compound & system & theory & remark & ⁷¹Ga C_Q [MHz] \\
\hline
a-InGaZnO4 cooled at a rate of 270 × 10¹² K/s & Ga atom (bonded to 4 O at 1.84 to 1.87 Å) (the higher in coupling of 2 such), melt-quench model no. 2, without defects & HSE06 on r2SCAN geometries & such values missed their lab check; a learned potential made the glass & 8.4 \\
amorphous form of Ga2O3 & Ga atom (bonded to 6 O at 1.88 to 2.27 Å), melt-quench model no. 1, without defects & HSE06 on r2SCAN geometries & such values missed their lab check; a learned potential made the glass & 24.6 \\
amorphous indium gallium zinc oxide with an atomic ratio of In:Ga:Zn = 1:3:2 & Ga atom (bonded to 4 O; 3.66 Å from the defect) at an O vacancy holding one H (charge -1; as H on metal; the missing O was bonded to 1 In, 1 Ga and 2 Zn; nearest metals Ga at 1.5 Å, Zn at 1.9 Å, Zn at 2.6 Å, In at 2.7 Å and Ga at 3.6 Å) & LAK on r2SCAN geometries & such values missed their lab check; a learned potential made the glass; it may ionize in a larger cell; metals trap two of the electrons, and in HSE06 such forms are almost never as stable as charge +1 & -18.9 \\
amorphous indium gallium zinc oxide with an atomic ratio of In:Ga:Zn = 1:2:1 & Ga atom (bonded to 5 O; 3.88 Å from the defect) at interstitial H (charge +1; as a hydroxyl; nearest metals Zn at 2.3 Å, Ga at 2.5 Å, In at 2.7 Å, Zn at 2.8 Å and Ga at 3.0 Å) & LAK on r2SCAN geometries & such values missed their lab check; a learned potential made the glass; includes a lasting rearrangement of the glass & 10.7 \\